Simulation summary

transition-state theory on rev-vdW-DF2//r2SCAN+rVV10 gives MoOCl4 adsorbed on a full inhibitor layer of (dimethylamino)trimethylsilane (bound by SiMe3(NMe2) → SiC5H14N* + ½ H2; 2.0 per nm²), less one molecule per cell, on clean tungsten (110) surface (supercell area of 1.48 nm²) (remark: not checked against measurements; with estimated vibrations) a Arrhenius activation energy of molecular desorption (400 °C) of 5.23 eV, a log10 of the rate constant of molecular desorption in s⁻¹ (250 °C) of -32.5, a log10 of the rate constant of molecular desorption in s⁻¹ (400 °C) of -21.2 and a log10 of the rate constant of molecular desorption in s⁻¹ (550 °C) of -14.1. rev-vdW-DF2 predicts that the Si-on-Zr antisite defect 1.1 Å under the Si-terminated (021) face of ZrSi2 (axes c < a < b) (remark: this method missed its lab check on pure metals) has a substitution energy (Si taken from solid Si, Zr returned to solid Zr) of 3.34 eV. transition-state theory on optB88-vdW//r2SCAN+rVV10 gives the reaction MoCp2H2 → MoH(C5H5)2* + H* (MoCp2H2 = bis(cyclopentadienyl)dihydridomolybdenum) on amorphous MoO3 with 4.1 OH per nm² (a model of molybdenum's native oxide) (1.46 nm² cell, gas at 10 Pa) (remark: r2SCAN+rVV10 missed its lab check on sticking probabilities; one patch of a glass that a learned potential made; the path was followed in a higher electronic state; with estimated vibrations) a Arrhenius activation energy of the reaction from the adsorbed state (250 °C) of 1.00 eV, a log10 of the rate constant of the reaction from the adsorbed state in s⁻¹ (250 °C) of 4.2, a log10 of the reverse rate constant in s⁻¹ (250 °C) of 12.3 and a log10 of the forward rate per site in s⁻¹, ignoring the reverse reaction (250 °C) of 3.9. transition-state theory on HSE06-D3(BJ)//r2SCAN+rVV10 predicts that the reaction O-H* + MoCl5 → O-MoCl4* + HCl at a full inhibitor layer of trimethoxy(phenyl)silane (bound by SiPh(OMe)3 + H* → SiC8H11O2* + CH4O; 2.1 per nm²) on amorphous SiO2 film surface with an areal OH density of 4.1/nm² (in-plane cell area 1.45 nm², pressure of the gas 10 Pa) (remark: not checked against measurements; an unconfirmed saddle; one patch of a glass that a learned potential made; the slab has a lower form; with estimated vibrations) has a Arrhenius activation energy of the reaction from the adsorbed state (400 °C) of 0.87 eV, a log10 of the rate constant of the reaction from the adsorbed state in s⁻¹ (400 °C) of 5.3 and a log10 of the reaction probability per collision (400 °C) of -6.3. r²SCAN predicts that Pd diffusion by exchange with a vacancy in NiSi [Pnma] (substitutional on the Si site, paired with a Si vacancy, b < a < c setting) (remark: not checked against measurements; an upper bound; activation energies built on it missed their lab check) has a migration barrier (along [010]) of 1.25 eV, a upper bound on the migration barrier (in all three dimensions) of 1.41 eV and a top of the highest hop in which the guest moves (above the lowest guest-vacancy pair) of 0.45 eV. r2SCAN on HSE06 geometries gives the point defect Cr_{i} in c-Si (charge +1, spin 5/2, about Td symmetry, nucleus: Si with 4 Si at 2.33 to 2.42 Å and 1 Cr at 2.47 Å, 2.47 Å from the atom with the most spin, mean of 4 alike) (remark: the isotropic part lacks core polarization) an isotropic ²⁹Si hyperfine coupling a of 6.55 MHz and an axial ²⁹Si hyperfine coupling b (A∥ = a + 2b) of 0.92 MHz. r²SCAN predicts that an O atom (bonded to 4 In at 2.16 to 2.35 Å) in a-In2O3 (non-defective cell, melt-quench realization 1) (remark: such values missed their lab check; a learned potential made the glass) has a quadrupole coupling C_Q of ¹⁷O of 1.28 MHz and a field-gradient asymmetry η of 0.23. HSE06 ΔSCF on r2SCAN geometries gives an O atom (neighbours Ga at 2.03 Å (which has 4 O), Zn at 2.04 Å (4 O), In at 2.09 Å (6 O), Zn at 2.11 Å (4 O); 3.61 Å from the defect) at interstitial H (charge -1; as H on metal; nearest metals Zn at 1.7 Å, In at 2.1 Å, Zn at 2.9 Å, Ga at 3.0 Å and In at 3.2 Å) in a-InGaZnO4 (remark: not checked against measurements; a learned potential made the glass; usually not the lowest form at this charge; includes a lasting rearrangement of the glass; without the cell's charged background, about 0.2 eV higher per unit of positive charge) a core-level O 1s binding-energy shift (relative to its element's mean in the defect-free film) of 0.85 eV.